Simulation summary

Within r2SCAN+rVV10, ScAsTe (Pnma) is found to have a ΔE_f of -1.14 eV atom⁻¹.
CuSc2Te2F4 (I41/amd) was studied in r2SCAN+rVV10, where its magnetic moment per atom equals 0.00 Bohr magnetons per atom.
Within r2SCAN, BaTiP2 (Cmcm) is found to have a ΔE_f of -1.19 eV atom⁻¹.
MgCdSe₂ (Pna2₁) was studied in HSE06, where its calculated band gap equals 2.64 eV.
Within r2SCAN, KCuMoO₄(OH) (Pnma) is found to have a rigidity modulus of 21 GPa and a Young's modulus E of 54 GPa.
Mn2FePt (P4/mmm) was studied in r2SCAN (remark: the magnetic order is undecided), where its magnetic moment per atom equals 0.50 Bohr magnetons per atom.
La₃Rh₂Pt (P6₃22) was studied in r2SCAN, where its ΔE_f equals -0.96 eV atom⁻¹.
TiW₇ (P4/mmm) was studied in the RPA on formation and cohesion (on r2SCAN's orbitals) (remark: from hcp Ti), where its formation energy from exact exchange plus RPA correlation (EXX+RPA) equals -0.04 eV atom⁻¹.
Within r2SCAN+U+rVV10, CaCu₆MnTc₈O₂₄ (R3) (remark: the magnetic order is undecided) is found to have a max. atomic moment of 4.46 μ_B, a μ_0M_s of 0.03 T and an energy by which FM order is favored over the best competing order of -209 meV per magnetic atom.
Within HSE06, perovskite samarium tantalum oxynitride (remark: 4f levels left out) is found to have a calculated band gap of 1.82 eV.
Within r2SCAN, the (110) surface plane of Li₃CoH₆ (C2/m) (NSP calculation) (remark: may be polar) is found to have a γ_surf of 0.72 J/m2.
Within r2SCAN+U+rVV10, FeScSb2O6 (P21/c) is found to have a magnetic moment per atom of 0.00 Bohr magnetons per atom.
Within r2SCAN, Mn6IrGe (Fm-3m) (remark: the magnetic order is undecided) is found to have a magnetic moment per atom of 0.84 Bohr magnetons per atom.
Within r2SCAN, Fe₇Si (Pm3̄) is found to have a cell volume per atom of 11.8 Å³/atom.
Within r2SCAN+U, ZnNi₃O₄ (P4/mmm) is found to have a ΔE_f of -1.32 eV atom⁻¹.
Within r2SCAN, Ca₃RhBi₃ (R3c) is found to have a ΔE_f of -0.66 eV atom⁻¹.
Within r2SCAN, Zn₂AsN₃ (Imm2) is found to have an incompressibility of 167 GPa.
Within r2SCAN+rVV10, Si₂O₃NH (R3m) is found to have a cell volume per atom of 15.2 Å³/atom.
AgMg2AlSe4 (I-42m) was studied in r2SCAN+rVV10, where its cell volume per atom equals 25.2 Å³/atom.
In₃P₂ (Cmc2₁) was studied in r2SCAN+rVV10, where its ΔE_f equals -0.23 eV atom⁻¹.
BiSnCl₅ (P2₁/c) was studied in r2SCAN+rVV10, where its ΔE_f equals -1.21 eV atom⁻¹.
Sr₂NiRhO₆ (I4/m) was studied in r2SCAN+U, where its max. atomic moment equals 1.66 μ_B, its μ_0M_s equals 0.00 T and its energy by which FM order is favored over the best competing order equals -17 meV per magnetic atom.
Within r2SCAN+rVV10, GeSiSe₄ (Pmna) is found to have a cell volume per atom of 26.5 Å³/atom.
Within r2SCAN+U, TiGe₂O₆ (Pnnm) is found to have a mass density of 5.50 g/cm^3 and an energy above the convex hull of competing phases of 8 meV/atom.
Within r2SCAN, Co₅Pd₃ (P4/mmm) (remark: the magnetic order is undecided) is found to have a max. atomic moment of 2.29 μ_B and a μ_0M_s of 1.23 T.
Co(SO₄)F (P1̄) was studied in r2SCAN+U+rVV10, where its mass density equals 3.56 g/cm^3 and its energy above the convex hull of competing phases equals 35 meV/atom.
Within r2SCAN+rVV10, CrSiO₄(TeO₃) (R3̄m) is found to have a magnetic moment per atom of 0.00 Bohr magnetons per atom.
Within r2SCAN, Ca₅Hf₃Ge₆SiTeO₂₈ (Pm) is found to have a mass density of 6.24 g/cm^3, an energy above the convex hull of competing phases of 39 meV/atom and an E_coh of 5.79 eV atom⁻¹.
Within r2SCAN, TiTaFe₄SnGe (P4/mmm) is found to have a max. atomic moment of 1.85 μ_B, a μ_0M_s of 0.00 T and an abs(P(E_F)) of 0.00 %.
Within r2SCAN+rVV10, Zn₄SnO₅ (R3̄m) (remark: the magnetic order is undecided) is found to have a magnetic moment per atom of 0.00 Bohr magnetons per atom.
Bi2PoTeSe (P2/m) was studied in r2SCAN+D4, where its incompressibility equals 29 GPa.
Co₂Ni₃In (P2₁/m) was studied in r2SCAN, where its mass density equals 9.36 g/cm^3, its energy above the convex hull of competing phases equals 147 meV/atom, its E_coh equals 4.25 eV atom⁻¹ and its electronic density of states at the Fermi level N(E_F) equals 0.87 per eV per atom.